Calculated properties

rhombohedral barium titanate, As replacing O (As_O) by DD-RSH-CAM (remark: a charge may not be stable; this method missed its lab check on levels) => 0–0 transition energy for hole capture starting from charge state -1 3.51 eV, Franck–Condon shift for hole capture at charge -1 0.74 eV, average phonon energy for hole capture in charge state -1 66 meV, S (Huang–Rhys, lower bound) for h⁺ capture at q = -1 11.2, classical barrier for nonradiative hole capture in charge state -1 2.58 eV, peak photon energy emitted if hole capture by the -1 charge state is radiative 2.77 eV